Computed values

HSE06-D3(BJ)//r2SCAN+rVV10 predicts that the reaction Ru(tmm)(CO)3 → Ru(tmm)(CO)2* + CO (Ru(tmm)(CO)3 = tricarbonyl(trimethylenemethane)ruthenium) on HfO2(-111) (monoclinic, hydroxylated, terminal OH 2.3/nm², bridging OH 2.3/nm²) (cell footprint 1.31 nm²) (remark: r2SCAN+rVV10 missed its lab check on barriers) has a barrier height measured from the adsorbed state of 1.54 eV and an apparent barrier (transition state vs. separated reactants) of 0.61 eV.